Calculations on the reaction [C2H3O2]* + Ru(EtCp)(NC4H4) → EtCp* + [C2H3O2]Ru(NC4H4) (Ru(EtCp)(NC4H4) = (ethylcyclopentadienyl)(pyrrolyl)ruthenium) at a full inhibitor layer of acetic acid (bound by AcOH + OH* → C2H3O2* + H2O; 0.7 per nm²) on SiOCH, modeled as methylated amorphous SiO2 with 2.8 Si-CH3 and 1.4 OH per nm² (in-plane cell area 1.45 nm²) with r²SCAN+rVV10 (remark: not checked against measurements; a higher saddle may lie on the way; from a constrained structure, not a true saddle; one patch of a glass that a learned potential made; the constraint may raise the top; the slab may have a lower form) yield a TS energy relative to separated reactants of 3.14 eV and a surface reaction barrier starting from the adsorbed state of 3.80 eV.